Simulation summary

AlAs₂B, atomically thin sheet, with the lattice vectors of AlBP₂ by PBEsol+SOC => ionization potential 4.89 eV
Au₂Sr (space group P6/mmm), -0.5% (0001) biaxial strain by DFT (PBE) => ε_⊥ (normal to the (0001) plane) 0.602 %